Simulation summary

| crystal | system | functional | remark | vacuum level at the polarization's positive face minus that at its negative face [eV] | change in ionisation energy from the bare film (from the bulk band edge, mean of both faces) [eV] |
|---|---|---|---|---|---|
| Pca2_1 HfO2 (101) slab in vacuum (8 cation layers) | polar axis along c, 1 O per surface replaced by 2 F each, per 36 Å² cell | r²SCAN+rVV10 | not checked against measurements; it may have no barrier to the lower form; only metastable | -2.34 | 1.84 |